Sc3MgIn (Cmcm)
functional: r2SCAN+rVV10
remark: the magnetic order is undecided
magnetization M: 0.16 Bohr magnetons per atom

NaHf$_3$Te$_6$ (C2/m)
functional: r2SCAN+rVV10
magnetization M: 0.00 Bohr magnetons per atom

Mg$_3$TiO$_2$(BO$_3$)$_2$ (Pmc2$_1$)
functional: r2SCAN+rVV10
magnetization M: 0.00 Bohr magnetons per atom

Li$_3$GdP$_2$ (P$\bar{3}$m1)
functional: DFT-r2SCAN
remark: the magnetic order is undecided
magnetization M: 0.00 Bohr magnetons per atom

BaMn$_8$O$_{16}$ (P2/c)
functional: r2SCAN+U
magnetization M: 0.00 Bohr magnetons per atom

Nb3Te4 (P63/m)
functional: DFT-r2SCAN
magnetization M: 0.00 Bohr magnetons per atom

Cu4Al (P213)
functional: DFT-r2SCAN
magnetization M: 0.00 Bohr magnetons per atom

Hf$_3$PdC (Cmcm)
functional: DFT-r2SCAN
magnetization M: 0.00 Bohr magnetons per atom

Ti$_3$Cd$_3$O (Fd$\bar{3}$m)
functional: DFT-PBEsol
magnetization M: 0.00 Bohr magnetons per atom

KCrUO$_6$(NO$_3$) (P2$_1$/c)
functional: DFT-r2SCAN
remark: the magnetic order is undecided
magnetization M: 0.00 Bohr magnetons per atom

Sr3Ga3TaSi2O14 (P321)
functional: r2SCAN+rVV10
magnetization M: 0.00 Bohr magnetons per atom

Ag$_7$Sn (Fm$\bar{3}$m)
functional: r2SCAN+rVV10
magnetization M: 0.00 Bohr magnetons per atom